Calculated properties

Sn3CaSr5 (space group P3m1) | r²SCAN | D_calc 3.70 g/cm^3 | energy above the lowest-energy combination of other phases 39 meV atom⁻¹ | cohesive energy 3.05 eV/atom
MgY3 (space group Pm-3m) | r²SCAN | D_calc 3.90 g/cm^3 | cohesive energy 3.48 eV/atom | DOS at the Fermi level 1.32 per eV per atom